First-principles data

rev-vdW-DF2 predicts that the step in which adsorbed cyclo[CH(SiH2)CHCHCHCH] gives up H to the Si/Ti-terminated TiSi2(131) surface of the C54 phase (axes a < b < c), leaving cyclo[CH(SiH)CHCHCHCH]* has a d_TS(Si-H), breaking bond of 1.99 Å, a magnitude of the imaginary frequency at the transition state in the rigid-slab approximation of 695 1/cm, a net charge on the adsorbate at the saddle point (Bader partitioning) of -1.58 e and a ZPVE correction to the forward barrier height of -0.08 eV. rev-vdW-DF2//r2SCAN+rVV10 gives the reaction N-GaMe2* + N → N-GaMe(CH2)* + NH (hydrogen abstraction by a radical; following N-H* + GaMe3 → N-GaMe2* + CH4; the grafted Ga is bonded to one N and one NH2 of the surface) on (10-10)-oriented GaN functionalized with a single NH2 at every surface Ga site and a single H at every surface N site (0.99 nm² cell) (remark: not checked against measurements) a forward barrier from the adsorbed state of 0.65 eV, a transition-state energy relative to the separated reactants of 0.55 eV, a back-reaction barrier from the surface-bound products of 0.03 eV and an effective activation barrier E_eff (maximum height of any state above any preceding state, desorption included) of 0.85 eV. RPBE on r2SCAN+rVV10 geometries gives a short-circuited IrO2(100)/Hf0.5Zr0.5O2(001)/IrO2(100) capacitor with a polar Pca2_1 film and O-terminated electrodes (10 cation planes thick, ordered alloy, rutile IrO2 strained to fit the film, abrupt single-domain model, polarization counted from cubic fluorite) (remark: the same calculation in HSE06 missed its lab check; the film became distorted at an interface) a conduction-band offset from the electrode Fermi level (P away from the interface) of 3.26 eV, an electron injection barrier at the electrode to which the polarization points of 1.36 eV, a φ_Bp at the interface where P points from the electrode into the film of 0.87 eV and a hole injection barrier at the electrode to which the polarization points of 2.77 eV. PBEsol ΔSCF on r2SCAN geometries gives the carbon-fluorine pair (CO–FO) in alpha-Al2O3 (space group R-3c, No. 167) (charge -3, atom: Al with 1 F at 1.89 Å, 2 O at 1.89 to 1.96 Å and 1 C at 2.07 Å, part of the defect) (remark: such values missed their lab check, which had only other elements) an Al 2p core-level shift (CLS) referenced to the ideal bulk crystal of -2.56 eV. r2SCAN+rVV10//rev-vdW-DF2 gives an adlayer of CN on Rh(100) (1.16 nm² cell) an average formation energy ΔE_form per adsorbed species at 13.8 adsorbates/nm², with gaseous CH4, NH3 and H2 as references of 3.35 eV. r2SCAN+rVV10 predicts that the band of the antisymmetric C-H stretch of CH3 bonded to three Ru (one mode per cell) at the reacting site after the step AlMe3 → AlMe2* + Me* on Ru(0001) with 0.25 ML of O in hcp hollows, (2×2) (1.0 nm² cell) (remark: the product may have lower forms) has an average length of the bonds undergoing the stretching vibration of 1.096 Å and a longitudinal interatomic force constant (Cartesian IFC) of the bond of 29.4 eV/Å². DD-r2SCAN predicts that the nitrogen-niobium pair (NO–NbHf) in baddeleyite-type HfO2 (in its lowest form at each charge) (remark: the pair may not be bound; the supercell may bias an open shell's anisotropy; not checked against measurements) has a lowest eigenvalue of the elastic dipole tensor in charge state -2, with the Fermi level at the VBM (positive for lattice expansion) of 3.4 eV, a middle of the three eigenvalues of the elastic dipole P, charge state q = -2, Fermi level pinned at the VBM, P > 0 for expansion of 5.2 eV and a highest elastic dipole principal value for the defect with charge -2, Fermi level at the top of the valence band (expansion positive) of 14.8 eV. r2SCAN on HSE06 geometries gives the aluminum-gallium pair (AlHf–GaHf) in ordered Hf0.5Zr0.5O2 (space group Pc, No. 7) (polar orthorhombic phase, Hf and Zr in alternate (001) planes, charge -1, spin 1/2, about C1 symmetry, nucleus: Zr with 7 O at 2.02 to 2.31 Å, 2.22 Å from the atom with the most spin) (remark: this charge is never the stable one) an atomic spin population (Voronoi partitioning) of -0.008 electrons.